Simulation summary

| crystal | space group | case | theory | volume [Å³ per atom] |
|---|---|---|---|---|
| GaIn$_5$PAs$_5$ | No. 156 | +1.5% (0001) biaxial strain | DFT-PBEsol | 27 |
| TaPbS2 | P63/mmc | - | DFT-PBEsol | 21 |